First-principles data

- ReNi2Si (No. 225): rSCAN density of states within about 0.2 eV of the Fermi energy 0.744 states/eV per atom, average Fermi velocity 3.175 10⁵ m/s, spin polarisation of the electronic states near the Fermi level -9.39 %